Calculated properties

With PET-OMAD-S (machine-learned potential), we obtain for Ga1 Os4 Sn1 W2 [P4/mmm, tetragonal] an excess enthalpy over a mechanical mixture of P4/mmm WOs₂Ga and P4/mmm WOs₂Sn of 11.17 meV atom⁻¹.

With PET-OMAD-S (machine-learned potential), we obtain for Ga3 Os8 Sn1 W4 [I4/mmm, tetragonal] (remark: doubtful: the cell and its end members may not have kept one structure) an excess enthalpy over a mechanical mixture of P4/mmm WOs₂Ga and P4/mmm WOs₂Sn of 14.97 meV atom⁻¹.